Computed values

We ran rev-vdW-DF2//r2SCAN+rVV10 on the reaction N2H4(g) → NH2* + NH2* (dissociative adsorption; NH2 goes to the In rest atom and NH2 to the In adatom) at an adatom and the nearest rest atom (bare In and bare In) on clean InN(0001) surface with indium adatoms in a (2×2) arrangement (lateral cell area of 1.30 nm²) (remark: r2SCAN+rVV10 missed its lab check on barriers; a structure isn't fully relaxed) and found that its barrier height referenced to the adsorbed state is 1.03 eV and its barrier for the reverse reaction is 2.41 eV.
We ran rev-vdW-DF2 on r2SCAN+rVV10 geometries on the reaction Ge-Se + NH3 → Ge-NH2 + H-Se of one molecule with one Ge-Se bond in GeSe with an amorphous structure (at a typical bond of length 2.4 Å, where the Ge under attack has 2 Se and 2 Ge neighbors and the departing Se has 2 Ge, at 96° to the bond) (remark: barely checked against measurements; a learned potential made the glass; other bonds change too; probably about 0.2 eV too low, to judge by coupled cluster on molecules; the highest of 2 saddles; includes the molecule's move from another atom, where it may react more easily; the attacked bond doesn't fully break) and found that its reaction barrier measured from the molecule's most stable state beside the bond is 1.77 eV.
We ran RPBE//r2SCAN+rVV10 on the etch step *RuO2 + *O → RuO3(g) (the Ru is an adatom, and takes O from the terrace) on Ru(10-10) with 1.1 O per nm² on its terrace (0.92 nm² cell) (remark: not checked against measurements; a higher saddle may lie on the way; its electronic state is in doubt; r2SCAN+rVV10's magnetism here may be an artefact; the saddle may be that of another motion) and found that its E_act is 0.57 eV, its Ea,rev (from the adsorbed products) is 0.01 eV and its overall barrier including desorption (largest rise from any state to a later one) is 5.40 eV.
When the reaction O-GaEt2* + N2O → O-GaEt(OEt)* + N2 (oxidant's insertion; following O-H* + GaEt3 → O-GaEt2* + C2H6; the grafted Ga is bonded to one O and one OH of the surface) on α-cristobalite SiO2(101) at a hydroxyl coverage of 4.9 nm⁻² (one OH per silanol Si) (lateral cell size 1.63 nm²) is calculated with HSE06-D3(BJ)//r2SCAN+rVV10 (remark: not checked against measurements), the E_act (adsorbed reactants → TS) is 2.16 eV, the saddle-point energy relative to the reactant asymptote is 1.92 eV, the Ea,rev (from adsorbed products) is 5.30 eV and the overall energy barrier including desorption (largest rise from any state to a subsequent one) is 2.16 eV.
We ran rev-vdW-DF2//r2SCAN+rVV10 on the reaction H2(g) + Cl* → H* + HCl(g) (exchange with a surface group; the molecule's H atom bonds to the surface group's Cl atom, and the rest of the molecule stays on the surface) at a surface In atom on otherwise bare InSb(110) (neighbouring Sb capped by H, 1.80 nm² simulation cell) (remark: not checked against measurements) and found that its barrier height referenced to the adsorbed state is 1.03 eV, its ΔETS with reactants at infinite separation as reference is 0.96 eV, its activation energy of the reverse reaction starting from the adsorbed products is 0.11 eV and its overall energy barrier including desorption (largest rise from any state to a later one) is 1.35 eV.
We ran r2SCAN+rVV10 on the reaction N2H4(g) → NH2* + NH2* (dissociative adsorption; NH2 goes to the Al atom and NH2 to the N atom) at two top atoms that face each other across a trough (bare Al and bare N) on clean AlN(10-10) (1.23 nm² cell) (remark: this method missed its lab check on barriers) and found that its E_act (adsorbed reactants → TS) is 2.56 eV, its saddle-point energy relative to the reactant asymptote is -0.20 eV and its activation energy of the backward reaction is 2.07 eV.
We ran HSE06-D3(BJ)//r2SCAN+rVV10 with a CCSD(T) cluster correction on the etch step (*N)2SiF2 + HCl(g) → (*N)SiClF2 + *NH (HCl breaking the Si-N back bond; once the site has reacted with 1 HF; the site also has a dative bond to *NH2) on F/NH-terminated β-Si3N4(0001) (6.0 F/nm², 6.0 NH/nm²) (1.50 nm² slab model) (remark: r2SCAN+rVV10 missed its lab check on barriers) and found that its E_act (adsorbed reactants → TS) is 2.45 eV and its saddle-point energy relative to the separated-reactant asymptote is 2.14 eV.
We ran r2SCAN+rVV10 on the etch step *GeF + HCl(g) → *GeF-Cl + H (on 1 O) (HCl splitting its H-Cl bond) on fluorine-terminated rutile GeO2(110), terminal F 5.6 nm⁻², bridging F 5.6 nm⁻² (1.07 nm² slab model) (remark: not checked against measurements; other bonds change too; sensitive to the slab's thickness) and found that its E_act (adsorbed reactants → TS) is 2.62 eV, its saddle-point energy relative to the separated-reactant asymptote is 2.35 eV and its reverse activation barrier is 0.81 eV.
We ran RPBE//r2SCAN+rVV10 on the reaction SnH2* → Sn* + H2(g) (elimination from an adsorbed fragment; the group's H leaves with one of its own H atoms) bridging neighbouring atoms of two dimers in one row (Ge and Ge) on otherwise H-passivated Ge(001)-2×1 surface (lateral cell area of 2.56 nm²) (remark: not checked against measurements) and found that its E_act is 1.48 eV and its activation energy of the reverse reaction starting from the adsorbed products is 1.27 eV.
We ran HSE06-D3(BJ)//r2SCAN+rVV10 on the etch step *ZnF2 + *O + HF(g) + HF(g) → *ZnF2-F + *O-H + HF(g), where F is shared with Zn and Zn (HF splitting its H-F bond over ZnF2 and O, with a second HF as the proton's relay) on fluorinated wurtzite ZnO(0001) with 5.6 bridging F per nm² (1.08 nm² slab model) (remark: not checked against measurements; a barrierless path may exist; a higher saddle may lie on the way; the polar slab has an unscreened field; the saddle covers only a later part of the step) and found that its E_act (adsorbed reactants → TS) is 0.51 eV and its saddle-point energy relative to the separated-reactant asymptote is -1.28 eV.
When the reaction Al-O + H2O → Al-OH + H-O of one molecule with one Al-O bond in LaAlO3 with an amorphous structure (at one 1.71 Å bond of the attacked AlO4 unit, selected for low transition-state energy, the leaving O bound to 1 Al and 2 La at 128° and 130° from the bond) is calculated with rev-vdW-DF2 on r2SCAN+rVV10 geometries (remark: barely checked against measurements; a learned potential made the glass; other bonds change too; probably about 0.2 eV too low, to judge by coupled cluster on molecules; the search is unsure in glasses with a metal; includes the molecule's move from another atom, where it may react more easily; the attacked bond doesn't fully break), the reaction barrier measured from the molecule's most stable state beside the bond is 0.30 eV.
We ran rev-vdW-DF2//r2SCAN+rVV10 on the reaction OH* + EtOH → OEt* + H2O (surface group's replacement) on hydroxylated β-Ga2O3(010), with 5.8 terminal OH and 5.8 bridging OH per nm² (1.37 nm² cell) (remark: not checked against measurements; the barrier may be largely the molecule's release from another site) and found that its barrier height referenced to the adsorbed state is 0.65 eV, its ΔETS with reactants at infinite separation as reference is -0.23 eV, its activation energy of the reverse reaction starting from the adsorbed products is 0.39 eV and its overall energy barrier including desorption (largest rise from any state to a later one) is 0.81 eV.
We ran r2SCAN+rVV10 on the reaction NH3 → NH2* + H* (dissociative adsorption) on pristine Cu(110) surface (lateral cell area of 1.08 nm²) (remark: this method missed its lab check on barriers) and found that its barrier height referenced to the adsorbed state is 1.42 eV, its ΔETS with reactants at infinite separation as reference is 0.40 eV and its barrier for the reverse reaction is 1.16 eV.
We ran r2SCAN on r2SCAN+rVV10 geometries on the reaction Zn-O + H2O → Zn-OH + H-O of one molecule with one Zn-O bond in amorphous ZnSnO3 (at one 2.01 Å bond picked for a low transition state, with the attacked Zn bonded to 4 O, and the leaving O to 2 Sn and 1 Zn at angles of 98° and 132° to the bond) (remark: barely checked against measurements; a learned potential made the glass; other bonds change too; probably about 0.2 eV too low, to judge by coupled cluster on molecules; the search is unsure in glasses with a metal) and found that its reaction barrier measured from the molecule's most stable state beside the bond is 0.47 eV.
When the reaction BH2* → BH* + H* (decomposition of an adsorbed fragment; the group's H moves to a surface C atom that is two bonds from its site) at two neighbouring top atoms (C-BH2 and bare C) on diamond(111) that is otherwise H-covered (lateral cell size 0.88 nm²) is calculated with HSE06-D3(BJ)//r2SCAN+rVV10 with a CCSD(T) cluster correction (remark: r2SCAN+rVV10 missed its lab check on barriers), the barrier height ΔE‡ is 1.11 eV and the activation energy of the backward reaction is 1.09 eV.
When the reaction OH* + tBuOH → OtBu* + H2O (surface group's replacement) on hydroxylated anatase TiO2(001), with 4.7 terminal OH per nm² (1.28 nm² cell) is calculated with HSE06-D3(BJ)//r2SCAN+rVV10 (remark: not checked against measurements), the barrier height referenced to the adsorbed state is 0.47 eV, the ΔETS with reactants at infinite separation as reference is -0.45 eV, the activation energy of the reverse reaction starting from the adsorbed products is 0.19 eV and the overall energy barrier including desorption (largest rise from any state to a later one) is 0.51 eV.